Formula & System & Method & Remark & Result \\
\hline
clean W(110) surface & reaction Hf(MeCp)2Me(OMe) → C14H19HfO* + H* (by C-H scission; Hf(MeCp)2Me(OMe) = methoxo(methyl)bis(methylcyclopentadienyl)hafnium) at a full inhibitor layer of ethanol (bound by EtOH → C2H5O* + ½ H2; 6.7 per nm²), less one molecule per cell,, A = 1.48 nm², P = 10 Pa & transition-state theory on rev-vdW-DF2//r2SCAN+rVV10 & not checked against measurements; a product has no bond to the surface, and might desorb; the reference layer relaxed to a lower form; with estimated vibrations & log k$_b$ (base 10, backward reaction, s⁻¹) at 250 °C 2.7 \\
clean Ru(0001) surface & reaction HfCp(NMe2)3 → C11H22HfN3* + H* (by C-H scission; HfCp(NMe2)3 = (cyclopentadienyl)tris(dimethylamido)hafnium) at a full inhibitor layer of ethanol (bound by EtOH → C2H5O* + ½ H2; 5.7 per nm²), A = 1.57 nm², P = 10 Pa & transition-state theory on optB88-vdW//r2SCAN+rVV10 & not checked against measurements; a product has no bond to the surface, and might desorb; an unconfirmed saddle; the inhibitors move aside, over an unknown barrier; with estimated vibrations & log k$_b$ (base 10, backward reaction, s⁻¹) at 250 °C 10.7 \\
amorphous HfO$_2$ with 6.7 OH per 100 Å² of surface & reaction [C4H10O3P]H* + Hf(MeCp)2Me(OMe) → [C4H10O3P]Hf(MeCp)2(OMe)* + CH4 (Hf(MeCp)2Me(OMe) = methoxo(methyl)bis(methylcyclopentadienyl)hafnium) at a full inhibitor layer of butylphosphonic acid (bound by BuPO3H2 + OH* → PC4H10O3* + H2O; 3.3 per nm²), A = 1.19 nm², P = 10 Pa & transition-state theory on HSE06-D3(BJ)//r2SCAN+rVV10 & not checked against measurements; one patch of a glass that a learned potential made; other bonds change too; with estimated vibrations & log k$_b$ (base 10, backward reaction, s⁻¹) at 250 °C 2.7 \\
molybdenum (110) surface with an ordered (2×1) oxygen adlayer in three-fold hollows at half-monolayer coverage & reaction Ru(dmbd)(CO)3 → C9H9O3Ru* + H* (by C-H scission, on the surface's metal atoms; Ru(dmbd)(CO)3 = tricarbonyl(2,3-dimethylbutadiene)ruthenium), A = 1.12 nm², P = 10 Pa & transition-state theory on rev-vdW-DF2//r2SCAN+rVV10 & this method missed its lab check on sticking probabilities; with estimated vibrations & log k$_b$ (base 10, backward reaction, s⁻¹) at 250 °C 8.8; log10 of the probability of reaction per gas-surface collision at 250 °C -6.6 \\
bare (100) face of TiN & reaction RuO4 → RuO3* + O* at a full inhibitor layer of N,N-dimethylaniline (bound by PhNMe2 → C8H10N* + ½ H2; 2.2 per nm²), less one molecule per cell,, A = 1.78 nm², P = 10 Pa & transition-state theory on r2SCAN+rVV10 & not checked against measurements; from a constrained structure, not a true saddle; its electronic state is in doubt; other bonds change too; with estimated vibrations & log k$_b$ (base 10, backward reaction, s⁻¹) at 250 °C 6.0 \\